Simulation summary

When the (001) surface of V4W5 (space group C2/m) (19.5 Å film) is calculated with HSE12s, the calculated band gap is 0.00 eV.
When Al₂Ga₃N₃As₂ (space group C2, no. 5) is calculated with DFT-r2SCAN, the calculated band gap is 1.43 eV.
We ran r²SCAN+SOC on a (001)-oriented WIr₂Al₈ surface (space group Immm, no. 71) (11.0 Å film) and found that its calculated band gap is 0.00 eV.
We ran HISS on the (010) surface of Sc2Se3 (space group Fddd) (5.4 Å film) and found that its electron affinity is 3.66 eV.
We ran r²SCAN+SOC on the point defect Bi_Si (site 5 of 7) in Si₁₁C (space group Pmm2, no. 25) (1 in 44) and found that its calculated gap between filled and empty levels is 0.000 eV.
When a (11-20)-oriented PbMn₂Cl₆ surface (space group P-31m, no. 162) (12.9 Å film) is calculated with r²SCAN+rVV10, the magnetic moment is 1.11 μB per atom.
We ran DFT-HSE06 on a sheet of Mn2SnS6 (space group C2/m) (2 layers) and found that its calculated band gap is 0.96 eV.
We ran DFT-HSE06 on the point defect Vac_Cu⁰ (next to 8 Al and 3 Cu) in Ni₂Cu₄Al₉ (space group P-3m1, no. 164) (45-atom cell) and found that its density of states within about 0.4 eV of the Fermi level is 0.183 states/eV per atom.